DFT results

- SnGe2C (P3m1): r²SCAN density of states within about 0.2 eV of the Fermi level 0.393 states/eV per atom, mean Fermi velocity 8.092 10⁵ m/s
- Si₅C₃Ge₂ (Imm2): DFT-LDA density of states within about 0.2 eV of the Fermi level 0.134 states/eV per atom